{"formula": "purple plague (AuAl₂)", "sg": "Fm3̄m", "case": "Sc_Au, 1 in 16", "xc": "HSE06 hybrid DFT", "remark": "doubtful", "N(E) within ~0.4 eV of EF [states/eV per atom]": 0.259}